{"formula": "As1 Cl1 Ti1", "sg": "P3m1", "xc": "PET-MAD-S 1.6+D3(BJ) (machine-learned potential)", "bulk elastic modulus [GPa]": 40}
{"formula": "C1 Cr8 N3", "sg": "C222", "xc": "MACE-MPA-0 (machine-learned potential)", "bulk elastic modulus [GPa]": 217}
{"formula": "Cd1 Cl6 Mg2", "sg": "P-31m", "xc": "PBE+D3(BJ)", "bulk elastic modulus [GPa]": 21}
{"formula": "C4 Ta1 W3", "sg": "Pm-3m", "xc": "PET-OMAD-S (machine-learned potential)", "bulk elastic modulus [GPa]": 352}
{"formula": "Na2Sb2Te3Se", "sg": "Pm", "xc": "MACE-MPA-0+D3(BJ) (machine-learned potential)", "bulk elastic modulus [GPa]": 34}
{"formula": "Mg5Zn2O7", "sg": "R-3m", "xc": "MACE-MPA-0 (machine-learned potential)", "bulk elastic modulus [GPa]": 155}
{"formula": "Ga2 O6 Sc1 Y1", "sg": "R3", "xc": "MACE-MPA-0 (machine-learned potential)", "bulk elastic modulus [GPa]": 162}
{"formula": "InGaBAl3P6", "sg": "Cm", "xc": "GFN1-xTB (tight binding)", "bulk elastic modulus [GPa]": 77}